NaMo6Se8 (R-3) (-2.4% biaxial strain in the (0001) plane) was studied in DFT-PBEsol, where its strain normal to the (0001) plane equals 1.427 %.